First-principles data

Formula & Space group & Theory & Result \\
\hline
TiP-type MoC & - & HISS & average volume per atom 10.1 Å³ per atom \\
WAu$_5$ & No. 155 & LAK & calculated bandgap 0.00 eV \\